Computed values

Crystal, Symmetry, System, Functional, Result
magnesium bismuthate, "Pbcn, No. 60", -, r2SCAN, magnetic moment 0.00 μB/atom
Ti4GaC2Bi2, P63/mmc, -, r2SCAN, formation energy -0.66 eV/atom
MgGa2SiN4, "Pmn21, No. 31", -, r2SCAN, density 4.69 g/cm³; energy above competing phases 6 meV/atom; cohesive energy 4.91 eV/atom
Co2SiB2, "Cmmm, No. 65", -, r2SCAN, density 6.64 g/cm³; energy above competing phases 239 meV/atom; cohesive energy 5.37 eV/atom; states at Fermi level 0.40 per eV per atom
TaNb2Ga2C2, P-3m1, (0001) surface, the study of adsorption in HSE06 (starting from r²SCAN's structures), adsorption energy of CO by HSE06 -0.77 eV
Cs2CuNbTe4, "Fddd, No. 70", -, r²SCAN+rVV10, density 5.00 g/cm³; energy above competing phases 5 meV/atom; cohesive energy 3.63 eV/atom
Mg4Ta6Mo6Zn2C9, "C2/m, No. 12", -, r²SCAN-L, magnetic moment 0.00 μB/atom
Lu2Zn6Th2O6S7, "P3m1, No. 156", -, r2SCAN, calculated least direct gap 0.24 eV
CsCuZrSe3(0 1 0) slab, "Cmcm, No. 63", -, r2SCAN, ionization potential 1.57 eV
Sr3PtHf2O9, "P21/c, No. 14", -, HSE06, calculated least direct gap 4.20 eV
Sc5Zr5N4, "P-3m1, No. 164", "neutral N-site vacancy (V_N), N-rich chemical potentials", r2SCAN, formation energy 4.57 eV
CsCuWS4(1 0 0) slab, "I-4, No. 82", against: water, r²SCAN+rVV10, semilocal ionisation energy 5.73 eV; semilocal electron affinity 3.78 eV